Calculated properties

## PbFCl-type lead fluoride iodide, (001)-oriented surface
r2SCAN+rVV10 results
surface energy per unit area: 0.14 J/m²

## Pd3Se4 (space group Fd-3m), (110) surface
RPBE results
surface energy per unit area: 0.36 J/m²

## hexagonal TiPtGa (space group P6₃/mmc), (11-23)-oriented surface
DFT-r2SCAN results
surface energy per unit area: 1.79 J/m²

## CsCl-type TaMo, (110)-oriented surface
r2SCAN+rVV10 results
surface energy per unit area: 3.23 J/m²

## tetragonal TiVCu (space group P4/nmm), (001)-oriented surface
DFT-r2SCAN results
surface energy per unit area: 2.06 J/m²

## monoclinic Ba₂PaP₃ (space group C2/m), (10-1)-oriented surface
DFT-r2SCAN results
surface energy per unit area: 0.50 J/m²

## triclinic Ti₄Nb₃Mo₂ (space group P-1), (-211)-oriented surface
DFT-PBEsol results
surface energy per unit area: 2.27 J/m²

## triclinic Ba₈Sr₇Bi₈In₈TiO₄₈ (space group P1), (1-11)-oriented surface
DFT-r2SCAN results
surface energy per unit area: 0.92 J/m²